Simulation summary

* Mg2SiO4 (P-3m1), started as C2/m: HSE06@PBE calculated minimum direct energy gap 6.639 eV [measured: Mg2SiO4 (forsterite, Pnma): band gap = 7.8 eV]
* orthorhombic MgZnO2 (#65), started as Cmmm (form 1): revPBE (remark: doubtful: it includes the strain energy of another functional's geometry) formation enthalpy -1.9 eV/atom
* orthorhombic Li3Ag3Sn2 (#25), +2% biaxial strain in the (001) plane: r2SCAN meta-GGA mean atomic volume 18 Å^3/atom
* monoclinic Sn2Si4CGe5 (#8): r2SCAN meta-GGA electronic density of states near the Fermi level (within about 0.4 eV) 0.100 states/eV per atom